DFT results

Q: What does HSE06 ΔSCF on r2SCAN+rVV10 geometries give for a Fe atom (in C4FeO4; bonded to 4 C, and to O of the surface) of the adsorbed product of the step Fe(CO)5 → Fe(CO)4* + CO on OH-terminated α-cristobalite SiO2(101) bearing 4.9 single Si–OH groups per square nanometer (coverage 0.61 per nm²) (remark: not checked against measurements; the product may have lower forms; less sure, as electrons probably drifted into a level that the hole pulls down; less sure for a transition metal in a compound)?
A: The core-level Fe 2p3/2 binding-energy shift (relative to Fe bonded to 5 C in gaseous Fe(CO)5) is -1.51 eV.